Simulation summary

| formula | space group | theory | energy relative to the P-62m phase [meV per atom] |
|---|---|---|---|
| NaS | Pm-3m | SevenNet-l3i5 (machine-learned potential) | 385.5 |
| BaI2 | #164 | PET-MAD-S 1.6+D3(BJ) (machine-learned potential) | 105.7 |